PBEsol predicts that Sn substituting for Ta in α-Ta2C (P-3m1) (1 in 18) has a density of states within about 0.4 eV of the Fermi energy of 0.291 states/eV per atom.
r²SCAN-L gives a Sc_Nb center in HfNb2Mo3 (P4/mmm) (on 1 of 8 sublattice sites) a density of states within about 0.4 eV of the Fermi energy of 1.172 states/eV per atom.
HSE06 predicts that a Va_Ag⁰ center in CaAgZnSi2 (I-4m2) (supercell of 25 atoms) has a density of states within about 0.4 eV of the Fermi energy of 0.197 states/eV per atom.
r²SCAN gives Ba5Sn2Bi (Fmmm) a density of states within about 0.4 eV of the Fermi energy of 0.449 states/eV per atom.
HISS predicts that a Va_Ru⁰ center in Mg3Ru2Ga3 (P-62m) (supercell of 24 atoms) has a density of states within about 0.4 eV of the Fermi energy of 0.329 states/eV per atom.
BEEF-vdW predicts that Ti3Mn5In (Imm2) has a density of states within about 0.4 eV of the Fermi energy of 0.961 states/eV per atom.
MS0 predicts that TaNb2Mo5 (Fmmm) has a density of states within about 0.4 eV of the Fermi energy of 0.573 states/eV per atom.
HISS gives a Va_Ni⁰ center (site 4 of 9) in Fe3Co3PdNi9 (Pm) (supercell of 32 atoms) a density of states within about 0.4 eV of the Fermi energy of 0.202 states/eV per atom, a near-E_F spin polarization of -2.54 %, a net μ_spin per cell of 45.87 μB and a maximum spin magnetic moment on a single atom of 3.345 μB.
PBEsol gives Ta2AgPd3Cu2 (I4/mmm) a density of states within about 0.4 eV of the Fermi energy of 0.533 states/eV per atom.
HSE06 gives Ca3Ta3WN7Cl (Cm) (intermediate pair configuration) a density of states within about 0.4 eV of the Fermi energy of 0.099 states/eV per atom.
r²SCAN predicts that CaIn2SnBi2 (Pmc2_1) has a density of states within about 0.4 eV of the Fermi energy of 0.415 states/eV per atom.
optPBE-vdW predicts that a Ta_Nb center (12-fold site) in Nb5Te4 (I4/m) (on 1 of 15 sublattice sites) has a density of states within about 0.4 eV of the Fermi energy of 0.659 states/eV per atom.
HISS predicts that Y substituting for Lu in LuPdSn (P31m) (1 in 9) has a density of states within about 0.4 eV of the Fermi energy of 0.317 states/eV per atom.
r²SCAN+SOC predicts that Ca3ZrTa3N8 (R-3m) has a density of states within about 0.4 eV of the Fermi energy of 0.150 states/eV per atom.
r²SCAN+SOC gives a Va_Pt⁰ center in Sr2CaPt6PdB2 (P-1) (supercell of 36 atoms) a density of states within about 0.4 eV of the Fermi energy of 0.254 states/eV per atom.
LDA predicts that a Va_N⁰ center (next to 4 Hf and 2 Sc) in ScHf3N4 (Pm-3m) (supercell of 32 atoms) has a density of states within about 0.4 eV of the Fermi energy of 0.311 states/eV per atom.
r²SCAN predicts that CoAl6Ge2 (P31m) has a density of states within about 0.4 eV of the Fermi energy of 0.249 states/eV per atom.
PBEsol predicts that Nb2VAu (P4/mmm) has a density of states within about 0.4 eV of the Fermi energy of 0.948 states/eV per atom, a Hill shear modulus of 39.75 GPa, a VRH-averaged elastic modulus E of 111.6 GPa, a C11 of 264.0 GPa, a C12 of 150.3 GPa and a C13 of 172.5 GPa.
r²SCAN gives a Si_Ge⁰ center (site 2 of 2) in Sn5Ge2Si5 (P3m1) (supercell of 36 atoms) a density of states within about 0.4 eV of the Fermi energy of 0.075 states/eV per atom.
GAM gives Y3RhIn3Ge2 (P-62m) a density of states within about 0.4 eV of the Fermi energy of 0.378 states/eV per atom.
LDA predicts that NiAs-type PtSn (P63/mmc) has a density of states within about 0.4 eV of the Fermi energy of 0.367 states/eV per atom.
r²SCAN gives a Pt_Rh⁰ center (next to 3 Ga, 1 Pt and 8 Rh) in Rh6PtGa (C2/m) (supercell of 32 atoms) a density of states within about 0.4 eV of the Fermi energy of 1.168 states/eV per atom.
LDA predicts that Au2CuGa2 (Fmm2) has a density of states within about 0.4 eV of the Fermi energy of 0.292 states/eV per atom.
r²SCAN+SOC predicts that Sc4FeRh3 (I4/mmm) has a density of states within about 0.4 eV of the Fermi energy of 0.403 states/eV per atom.
r²SCAN+D3(BJ) predicts that a neutral La vacancy in La6Al2O (Fm-3m) (36-atom cell) has a density of states within about 0.4 eV of the Fermi energy of 0.963 states/eV per atom.
HSE06 predicts that a Cu_Rh center in BaRhB (P4/nmm) (on 1 of 8 sublattice sites) has a density of states within about 0.4 eV of the Fermi energy of 0.515 states/eV per atom.
r²SCAN gives a Cd_Al center (6-fold site) in Ba3Mg2Al7 (R-3m) (on 1 of 28 sublattice sites) a density of states within about 0.4 eV of the Fermi energy of 0.434 states/eV per atom.
PBEsol+SOC predicts that delafossite PtCoO2 has a density of states within about 0.4 eV of the Fermi energy of 0.291 states/eV per atom.
HSE06 predicts that a Pt_Ni center in Nb6NiAu (Pm-3) (on 1 of 4 sublattice sites) has a density of states within about 0.4 eV of the Fermi energy of 0.911 states/eV per atom.
r²SCAN+D3(BJ)-ATM gives a neutral Ti-on-Sr antisite in Sr2TiRuO6 (Fm-3m) (40-atom cell) a density of states within about 0.4 eV of the Fermi energy of 0.205 states/eV per atom, a near-E_F spin polarization of -91.24 %, a net μ_spin per cell of 6 μB and a maximum spin magnetic moment on a single atom of 1.188 μB.
PBEsol gives ZrVSe4 (P21) a density of states within about 0.4 eV of the Fermi energy of 0.412 states/eV per atom, a near-E_F spin polarization of 65.27 % and a maximum spin magnetic moment on a single atom of 1.141 μB.
PBEsol gives HfIn2 (P4/mmm) a density of states within about 0.4 eV of the Fermi energy of 0.679 states/eV per atom.